Within SevenNet-0 (machine-learned potential), monoclinic Co3Pt2Ni3 (space group Pm, monoclinic) (+3% uniaxial strain along [010]) is found to have an average volume per atom of 12.5 Å^3/atom. A two-dimensional (2D) nanosheet of cadmium dichloride (CdCl2) (-0.8% biaxial strain in its plane) was studied in LDA, where its wavenumber of the lowest-lying optical phonon at the Brillouin zone centre (negative if imaginary) equals 131.8 cm-1.